Simulation summary

We ran r2SCAN+SOC on the (010) Y6Sb5Se surface (C2/m) (19.2 Å thick) and found that its E_vac − EF is 3.85 eV. When the (110) Zr8Sn surface (I4/mmm) (6.8 Å thick) is calculated with DFT-r2SCAN, the mean NN distance is 3.054 angstrom, the separation of the film's two opposite outermost atomic planes is 4.350 angstrom and the minimum nearest-neighbour distance is 3.042 angstrom. When the (010) surface of SnGe4C (Cm) (7.6 Å film) is calculated with DFT-r2SCAN, the electron affinity (EA) is 4.34 eV. When As-site Si (site 1 of 2) in Ga5N2As2Sb (R3m) (substitution level 1/8) is calculated with MS1 (remark: doubtful: the moment doesn't fit the electron count, so bands are partly filled on this k-mesh), the cell spin magnetic moment is 0.509 Bohr magnetons and the largest single-site spin moment (m_max) is 0.026 Bohr magnetons. When Al4Se3SCl4 (P3m1) is calculated with PET-MAD-S 1.6+D3(BJ) (machine-learned potential), the formation energy is -1.42 eV/atom. When YSeO3F (P21/m) is calculated with DFT-r2SCAN, the V/N is 16.7 Å3/atom. We ran DFT-r2SCAN on Fe-site Ru (site 1 of 3) in Fe3Co5Ni2 (Cm) (substitution level 1/9) and found that its density of states within about 0.4 eV of the Fermi energy is 0.864 states/eV per atom, its spin polarization ratio near the Fermi energy is -63.40 %, its cell spin magnetic moment is 52.52 Bohr magnetons and its largest single-site spin moment (m_max) is 2.771 Bohr magnetons. We ran Stillinger-Weber (force field) on HgZnSSe (Pm) and found that its V/N is 23.8 Å3/atom. We ran DFT-PBEsol on Pd-site Fe in B2 PdAl (Pm-3m) (substitution level 1/16) and found that its density of states within about 0.4 eV of the Fermi energy is 0.363 states/eV per atom, its spin polarization ratio near the Fermi energy is -0.58 %, its cell spin magnetic moment is 0.553 Bohr magnetons and its largest single-site spin moment (m_max) is 0.645 Bohr magnetons. When YSe2 (P-1) is calculated with M06-SX, the V/N is 26.6 Å3/atom. When the (010) MgCdSSe surface (Pm) (10.4 Å thick) is calculated with HSE12, the calculated direct band gap is 3.406 eV. When Rh2Al3 (P-3m1) is calculated with DFT-PBEsol, the density of states within about 0.2 eV of the Fermi energy is 0.574 states/eV per atom.